DFT results

Q: What does r2SCAN+rVV10 give for C13H19ClO4 (space group #4)?
A: The number of electrons in occupied 3p states per Cl atom is 5.2 and the mean energy of the filled chlorine 3p states measured from the valence band edge is -2.17 eV.

Q: What does r²SCAN give for intermetallic Y2RhIrAl4 (space group #38)?
A: The number of electrons in occupied 4d states per Y atom is 2.0, the yttrium 4d band centre (filled states only, Fermi level at zero) is -2.47 eV, the number of electrons in occupied 4d states per Rh atom is 8.5, the rhodium 4d band centre (filled states only, Fermi level at zero) is -2.84 eV, the number of electrons in occupied 5d states per Ir atom is 8.2 and the iridium 5d band centre (filled states only, Fermi level at zero) is -3.02 eV.

Q: What does r2SCAN+rVV10 give for Li2CaHfCl8 (space group P-1)?
A: The number of electrons in occupied 5d states per Hf atom is 2.4, the number of electrons in occupied 3p states per Cl atom is 5.6 and the mean energy of the filled chlorine 3p states measured from the valence band edge is -1.44 eV.

Q: What does r2SCAN+U give for nickel rhodium oxide (NiRhO4) (space group #65)?
A: The number of electrons in occupied 3d states per Ni atom is 8.0, the nickel 3d band centre (filled states only, Fermi level at zero) is -3.57 eV, the number of electrons in occupied 4d states per Rh atom is 6.7, the rhodium 4d band centre (filled states only, Fermi level at zero) is -4.05 eV, the number of electrons in occupied 2p states per O atom is 4.8 and the oxygen 2p band centre (filled states only, Fermi level at zero) is -3.68 eV.

Q: What does r²SCAN give for rhodium tin boride (Rh5SnB2) (space group #71)?
A: The number of electrons in occupied 2p states per B atom is 2.3 and the boron 2p band centre (filled states only, Fermi level at zero) is -4.59 eV.

Q: What does r²SCAN give for thallium gold fluoride (Tl2AuF8) (space group #12)?
A: The number of electrons in occupied 6s states per Tl atom is 0.6, the mean energy of the filled thallium 6s states measured from the valence band edge is -6.73 eV, the number of electrons in occupied 6p states per Tl atom is 0.5, the mean energy of the filled thallium 6p states measured from the valence band edge is -4.70 eV, the number of electrons in occupied 5d states per Au atom is 9.1 and the mean energy of the filled gold 5d states measured from the valence band edge is -2.64 eV.

Task: estimate the r²SCAN result for intermetallic BaAl2Sn2 (space group #129).
Answer: number of electrons in occupied 5p states per Sn atom 3.0 and tin 5p band centre (filled states only, Fermi level at zero) -3.13 eV

Q: What does r²SCAN give for Rh3ZnGa2 (space group P-3m1)?
A: The number of electrons in occupied 4p states per Ga atom is 2.2 and the gallium 4p band centre (filled states only, Fermi level at zero) is -4.30 eV.

Task: estimate the r2SCAN+rVV10 result for C10H11Cl4CuN3 (space group #2).
Answer: number of electrons in occupied 1s states per H atom 0.6, mean energy of the filled hydrogen 1s states measured from the valence band edge -6.47 eV, number of electrons in occupied 3p states per Cl atom 5.6 and mean energy of the filled chlorine 3p states measured from the valence band edge -1.66 eV

Task: estimate the r²SCAN result for sodium cerium iridium hydride (NaCeIrH6) (space group #216).
Answer: number of electrons in occupied 1s states per H atom 1.2 and hydrogen 1s band centre (filled states only, Fermi level at zero) -6.30 eV

Task: estimate the r2SCAN+rVV10 result for silver copper niobium selenide (AgCu2NbSe4) (space group #111).
Answer: number of electrons in occupied 4d states per Ag atom 9.8, mean energy of the filled silver 4d states measured from the valence band edge -4.04 eV, number of electrons in occupied 3d states per Cu atom 9.7, mean energy of the filled copper 3d states measured from the valence band edge -2.33 eV, number of electrons in occupied 4d states per Nb atom 4.2 and mean energy of the filled niobium 4d states measured from the valence band edge -3.12 eV

Q: What does r²SCAN give for NH4AlBP2O8(OH) (space group #14)?
A: The number of electrons in occupied 2p states per N atom is 4.2, the mean energy of the filled nitrogen 2p states measured from the valence band edge is -6.96 eV, the number of electrons in occupied 1s states per H atom is 0.4, the mean energy of the filled hydrogen 1s states measured from the valence band edge is -7.05 eV, the number of electrons in occupied 3p states per Al atom is 0.8 and the mean energy of the filled aluminum 3p states measured from the valence band edge is -5.21 eV.

Q: What does r²SCAN give for ScPdGa4 (space group Cmcm)?
A: The number of electrons in occupied 3d states per Sc atom is 1.8, the scandium 3d band centre (filled states only, Fermi level at zero) is -2.11 eV, the number of electrons in occupied 4d states per Pd atom is 9.2, the palladium 4d band centre (filled states only, Fermi level at zero) is -4.29 eV, the number of electrons in occupied 4s states per Ga atom is 1.1 and the gallium 4s band centre (filled states only, Fermi level at zero) is -6.70 eV.

Task: estimate the r²SCAN result for intermetallic SrCaGa2Sn2 (space group #194).
Answer: number of electrons in occupied 4s states per Ga atom 1.2, gallium 4s band centre (filled states only, Fermi level at zero) -7.17 eV, number of electrons in occupied 4p states per Ga atom 2.4, gallium 4p band centre (filled states only, Fermi level at zero) -3.53 eV, number of electrons in occupied 5s states per Sn atom 1.4 and tin 5s band centre (filled states only, Fermi level at zero) -7.90 eV

Q: What does r2SCAN+U give for Cs2Ni3VF12 (space group R-3m)?
A: The number of electrons in occupied 2p states per F atom is 5.7 and the mean energy of the filled fluorine 2p states measured from the valence band edge is -3.84 eV.

Task: estimate the r²SCAN result for intermetallic HfPtGa6 (space group #166).
Answer: number of electrons in occupied 4p states per Ga atom 2.0 and gallium 4p band centre (filled states only, Fermi level at zero) -4.03 eV